LDA predicts that ordered PdTe0.5Se1.5 in #4 ((010)-plane biaxial strain: -2.25%) has a N(E) within ~0.4 eV of EF of 0.544 states/eV per atom.